DFT results

We ran SevenNet-0 (machine-learned potential) on CaLaNi2As2 (#164) and found that its lowest optical phonon at the zone centre (negative if imaginary) is 71.24 cm⁻¹.

When Sn5S3Te2 (C2/m) is calculated with HISS+SOC (remark: doubtful: the gap is so narrow that the bands may be crossed or inverted), the computed smallest direct gap is 0.180 eV.

When TiPtS3Se (P3m1) is calculated with optPBE-vdW (remark: without LO-TO splitting), the top optical phonon is 354 cm-1.

When TiMoSiGe (#25) is calculated with DFT-PBEsol, the lattice constant a is 2.965 Å, the lattice constant b is 7.910 Å, the lattice constant c is 5.134 Å, the density is 6.744 g/cm³ and the mean distance to the nearest neighbour is 2.587 Å.

We ran DFT-PBEsol on alpha-ThSi2-type lanthanum digermanide (remark: without LO-TO splitting) and found that its top optical phonon is 219 cm-1.

Measurements on CdTe (zinc blende, F-43m) find a band gap of 1.5 eV. We ran DD-r²SCANH on CdTe (P42/mnm) and found that its computed band gap is 2.02 eV.

In the lab, MgGeO3 (ilmenite structure, R-3) shows a longitudinal speed of sound of 7.97 km/s (polycrystal) and a transverse speed of sound of 4.21 km/s (polycrystal). We ran rigid-ion Morse (force field) on orthorhombic perovskite magnesium metagermanate and found that its shear modulus (Hill average) is 125.9 GPa, its Young's modulus (Hill average) is 317.1 GPa, its Poisson's ratio (Hill average) is 0.259, its longitudinal speed of sound in a polycrystal is 8.693 km/s, its transverse speed of sound in a polycrystal is 4.957 km/s and its elastic Debye temperature is 777.4 K.

When Cr2GaC (chromium gallium carbide) (#12) is calculated with DFT (r2SCAN) (remark: without LO-TO splitting), the top optical phonon is 610 cm-1.